DFT results

| Crystal | Space group | System | Functional | Remark | Computed band gap Eg [eV] | experiment |
|---|---|---|---|---|---|---|
| hexagonal Na3Sb | P63/mmc | (10-10) surface, 9.2 Å film | HSE06 | doubtful: the step to a band edge, which was taken from another method's bands, may not hold here | 0.0 | Na3Sb (hexagonal, P63/mmc): band gap 1.1 eV (n-type photocathode) |